Computed values

With an NMR calculation (GIPAW in PBEsol, calibrated on measured shifts), we obtain for dolomite (CaMgC₂O₆) (element: C) a mean shift of ¹³C of 168 ppm.